Simulation summary

1. Pb2STe (P1), point defect P_S (site 2 of 3), 1-in-6 replacement: SevenNet-l3i5 (machine-learned potential) substitution energy 1.14 eV
2. Ba7GaBi2O2 (I4/mmm): SevenNet-0 (machine-learned potential) energy of formation -1.40 eV per atom
3. LaScAl2O6 (Imm2): GGA-PBEsol volume 10.2 Å³ per atom
4. MgY3Zn4 (R-3m), point defect Mn_Mg, 1-in-4 replacement: r²SCAN substitution energy 0.55 eV